Calculated properties

* bixbyite In₂O₃ (Ia3̄, #206), chromium-for-indium substitution (Cr_In), charge +2, spin 1/2, on the In site with 6 O at a mean 2.19 Å, about C2 symmetry, nucleus: In with 6 O at 2.16 to 2.33 Å, 3.73 Å from the atom with the most spin, mean of 2 alike: HSE indium-115 quadrupole coupling constant eQV_zz/h 181 MHz, quadrupolar asymmetry parameter ηQ 0.49, spin density integrated over the atom's Voronoi cell 0.001 electrons, atomic s spin population ρs (PAW sphere) 0.001 electrons